We ran DFT (r2SCAN) on HfMnPt2 (P4/mmm) and found that its colour CIELAB (L*) is 76, its colour CIELAB (a*) is -7, its colour CIELAB (b*) is 10 and its colour CIELAB (C*) is 12. We ran DFT (r2SCAN) on Sc2AgAl9 (No. 123) and found that its colour CIELAB (L*) is 86, its colour CIELAB (a*) is 0.00, its colour CIELAB (b*) is 0.00 and its colour CIELAB (C*) is 0.00. We ran DFT (r2SCAN) on Sc3Zr2Al3 (No. 71) and found that its colour CIELAB (L*) is 80, its colour CIELAB (a*) is 1, its colour CIELAB (b*) is 4 and its colour CIELAB (C*) is 4. We ran DFT (r2SCAN) on ordered Sr0.5Ca0.5PdSn2 (No. 38) and found that its colour CIELAB (L*) is 75, its colour CIELAB (a*) is 0.00, its colour CIELAB (b*) is -2 and its colour CIELAB (C*) is 2. When ScHfAu2Ga2 (No. 187) is calculated with DFT (r2SCAN), the colour CIELAB (L*) is 77, the colour CIELAB (a*) is -1, the colour CIELAB (b*) is 7 and the colour CIELAB (C*) is 7. When TaFe2Ni (No. 123) is calculated with DFT (r2SCAN), the colour CIELAB (L*) is 81, the colour CIELAB (a*) is -4, the colour CIELAB (b*) is 0.00 and the colour CIELAB (C*) is 4. We ran r²SCAN+rVV10 on Y5GaTe4 (I4/m) and found that its colour CIELAB (L*) is 64, its colour CIELAB (a*) is -1, its colour CIELAB (b*) is 5 and its colour CIELAB (C*) is 6. We ran DFT (r2SCAN) on Sc3Mg2Zn2 (C2/m) and found that its colour CIELAB (L*) is 78, its colour CIELAB (a*) is 0.00, its colour CIELAB (b*) is 3 and its colour CIELAB (C*) is 3. When LaY2Pd9 (No. 166) is calculated with DFT (r2SCAN), the colour CIELAB (L*) is 81, the colour CIELAB (a*) is 0.00, the colour CIELAB (b*) is 2 and the colour CIELAB (C*) is 2. We ran DFT (r2SCAN) on TaMoIrPt (No. 47) and found that its colour CIELAB (L*) is 80, its colour CIELAB (a*) is 0.00, its colour CIELAB (b*) is 0.00 and its colour CIELAB (C*) is 1. When Sr2Ag3AuIn4 (No. 115) is calculated with DFT (r2SCAN), the colour CIELAB (L*) is 88, the colour CIELAB (a*) is -2, the colour CIELAB (b*) is 11 and the colour CIELAB (C*) is 11. When Sr2Zn15Ga2 (R-3m) is calculated with DFT (r2SCAN), the colour CIELAB (L*) is 88, the colour CIELAB (a*) is 0.00, the colour CIELAB (b*) is -2 and the colour CIELAB (C*) is 2.